crystal  space group  theory  a-axis lattice constant [Å]  unit cell dimension c [Å]  D_calc [g/cm^3]  average nearest-neighbor distance ⟨dNN⟩ [Å]
AgAu4In  P-6m2  DFT-PBEsol  4.680  5.662  15.62  2.734